Simulation summary

Task: estimate the r²SCAN result for In3BN4 (P-43m) (at 6 GPa) (remark: doubtful: the gap is so narrow that the bands may be crossed or inverted).
Answer: theoretical direct gap E_g,dir 0.783 eV